Simulation summary

When the intrinsic stacking fault (ISF) on (111) in GaP (F-43m) (ε_⊥ = −3% (tension positive), energies as enthalpies at the resulting constant normal stress, period 52 Å) is calculated with TASK on r2SCAN geometries (remark: not checked against measurements; a shift away from the gap comes only from the repetition), the calculated band gap reduction is 0.018 eV, the valence band maximum relative to that of the perfect crystal is -0.010 eV and the E_CBM − E_CBM(perfect crystal) is -0.028 eV. When an inhibitor layer of aniline (bound by aniline + Cl* → C6H6N* + HCl) on (101) surface of α-cristobalite SiO2 with an areal chlorine density of 4.9 nm⁻² (lateral cell area: 1.63 nm²) is calculated with optB88-vdW//r2SCAN+rVV10 (remark: r2SCAN+rVV10 missed its lab check on layers' densities and losses; this layer may not form), the reaction energy per added molecule from 3.7 to 4.3 per nm² is -0.26 eV and the reaction energy per added molecule from 4.3 to 4.9 per nm² is -0.27 eV. When oxygen vacancy near the a-Al2O3/a-InGaZnO4 interface (site in the amorphous InGaZnO4 film, 2.4 Å off interface 1, bonds to 2 gallium and 1 zinc) is calculated with TASK (remark: one site in one model; a metastable level in HSE06; the glass itself may hold the carrier; the same calculation in HSE06 missed its lab check), the (+1/0) charge transition level above the a-InGaZnO4 VBM is 1.50 eV. We ran CCSD(T)//ωB97X-D3(BJ) on the loss of one Ir atom from Ir(O2CH) to give O2CH in the gas phase (remark: not checked against measurements; a ground state's spin is unsure) and found that its bond strength (BDE, 0 K) is 3.30 eV.